First-principles data

## monoclinic HfO2 (space group P21/c, no. 14), substitutional Mn impurity at the Hf site (MnHf), charge 0, spin 3/2, about C1 symmetry
DD-PBE0 on HSE06 geometries results
total spin-up minus spin-down population of the Hf atoms: 0.02 electrons
total spin-up minus spin-down population of the Mn atoms: 3.06 electrons
total spin-up minus spin-down population of the O atoms: -0.09 electrons